DFT results

compound	space group	functional	remark	result
monoclinic Pd2Ba5	C2/c, #15	r²SCAN	elastically unstable	C44 9.9 GPa; C55 9.6 GPa; C66 -4.2 GPa; C15 -0.5 GPa; C25 -2.1 GPa; C35 -3.0 GPa
orthorhombic AlHf2B2	Cmmm, #65	r²SCAN	-	C11 384 GPa; C12 87.6 GPa; C13 116 GPa; C22 253 GPa; C23 127 GPa; C33 290 GPa
ZrRh6Si4	P-6m2	r²SCAN	-	C11 358 GPa; C12 152 GPa; C13 193 GPa; C33 329 GPa; C44 110 GPa
alpha-LiUO6As	-	r²SCAN	-	C45 6.1 GPa; C46 -2.2 GPa; C56 -3.6 GPa
monoclinic TiAsSe4	C2/m, #12	r2SCAN+rVV10	-	C44 29.7 GPa; C55 20.8 GPa; C66 19.8 GPa; C15 -10.9 GPa; C25 -9.5 GPa; C35 -26.7 GPa
rhombohedral Sn3SrCs4Se9	R3, #146	r2SCAN+rVV10	-	C11 32.4 GPa; C12 11.4 GPa; C13 13.5 GPa; C33 42.8 GPa; C44 11.0 GPa; C14 -1.1 GPa
Y3MnGaS7	P63	r²SCAN	-	C11 111 GPa; C12 33.8 GPa; C13 42.2 GPa; C33 101 GPa; C44 41.9 GPa
orthorhombic KNOF2	Pnma, #62	r²SCAN	-	C11 23.9 GPa; C12 17.8 GPa; C13 12.3 GPa; C22 48.8 GPa; C23 13.7 GPa; C33 23.0 GPa
rhombohedral AlCo5O8	R-3m, #166	r2SCAN+U	-	C11 352 GPa; C12 159 GPa; C13 132 GPa; C33 373 GPa; C44 83.5 GPa; C14 27.3 GPa
VCrIrPt	Pmmm	r²SCAN	-	C44 199 GPa; C55 172 GPa; C66 150 GPa
monoclinic IrBa8F2	C2/m, #12	r2SCAN+rVV10	-	C44 7.3 GPa; C55 5.9 GPa; C66 7.9 GPa; C15 0.5 GPa; C25 -0.7 GPa; C35 1.1 GPa
orthorhombic Ni2NbB4	Immm, #71	r²SCAN	-	C44 103 GPa; C55 94.9 GPa; C66 161 GPa
orthorhombic GaRu6Mn5	Cmmm, #65	r²SCAN	-	C44 151 GPa; C55 152 GPa; C66 73.7 GPa
orthorhombic In2RhMg2	Ibam, #72	r²SCAN	elastically unstable	C44 -4.2 GPa; C55 -25.9 GPa; C66 6.6 GPa
cubic copper(I) tetracyanoborate	P-43m, #215	r²SCAN	-	C11 74.0 GPa; C12 65.1 GPa; C44 10.4 GPa
monoclinic GaFeLa	C2/m, #12	r²SCAN	-	C11 93.1 GPa; C12 51.1 GPa; C13 25.4 GPa; C22 136 GPa; C23 35.2 GPa; C33 78.5 GPa
kingstonite (Rh3S4)	-	r²SCAN	-	C46 -4.1 GPa
monoclinic Bi2La4PN2	C2/m, #12	r2SCAN+rVV10	-	C46 -2.4 GPa
monoclinic PaBa2Tl3S6	C2/m, #12	r2SCAN+rVV10	-	C11 71.8 GPa; C12 24.9 GPa; C13 27.2 GPa; C22 61.3 GPa; C23 20.7 GPa; C33 47.8 GPa
monoclinic 2,3-dihydroxybutanedioic acid	P21, #4	r2SCAN+rVV10	-	C11 51.7 GPa; C12 14.0 GPa; C13 25.6 GPa; C22 24.7 GPa; C23 7.1 GPa; C33 100 GPa
orthorhombic PtRhV2	Cmmm, #65	r²SCAN	-	C11 440 GPa; C12 154 GPa; C13 51.5 GPa; C22 408 GPa; C23 156 GPa; C33 439 GPa
tetragonal Rh4HfY3	P4/mmm, #123	r²SCAN	-	C11 180 GPa; C12 102 GPa; C13 112 GPa; C33 168 GPa; C44 42.0 GPa; C66 40.6 GPa
tetragonal IrCrSbO6	P42nm, #102	r2SCAN+U	-	C11 299 GPa; C12 217 GPa; C13 166 GPa; C33 492 GPa; C44 106 GPa; C66 234 GPa
monoclinic AlNi4Mn	C2/m, #12	r²SCAN	-	C46 -4.8 GPa
orthorhombic PdCa2O4	Pbam, #55	r²SCAN	-	C11 195 GPa; C12 101 GPa; C13 53.1 GPa; C22 186 GPa; C23 85.5 GPa; C33 277 GPa
orthorhombic CoZrHf	Ima2, #46	r²SCAN	-	C11 192 GPa; C12 64.0 GPa; C13 63.4 GPa; C22 173 GPa; C23 146 GPa; C33 172 GPa
orthorhombic CoCuGeS4	Imma, #74	r²SCAN	-	C11 197 GPa; C12 48.0 GPa; C13 74.6 GPa; C22 194 GPa; C23 76.2 GPa; C33 171 GPa
Nb2VB4	Immm	r²SCAN	-	C44 217 GPa; C55 214 GPa; C66 232 GPa
monoclinic RhSbO4	P21/c, #14	r²SCAN	-	C46 -54.7 GPa
rhombohedral InAgPtBa	R3m, #160	r²SCAN	-	C11 108 GPa; C12 59.4 GPa; C13 27.1 GPa; C33 67.0 GPa; C44 15.1 GPa; C14 -2.2 GPa
orthorhombic Al4NiMg	Cmcm, #63	r²SCAN	-	C44 65.7 GPa; C55 66.5 GPa; C66 52.7 GPa
Rh2PdB2	Cc	r²SCAN	-	C46 -9.4 GPa